DFT results

Formula & Symmetry & Functional & Magnetic moment [Bohr magnetons per atom] \\
\hline
arsenopyrite-type RhP2 & P21/c & DFT-r2SCAN & 0.00 \\
L12 Ir$_{3}$Ti & Pm$\bar{3}$m & DFT-PBE & 0.00 \\
Cr$_{2}$PbO$_{4}$ & P2/c & r2SCAN+U & 0.00 \\
TaTlF$_{6}$ & P4$_{2}$/mcm & DFT-r2SCAN & 0.00 \\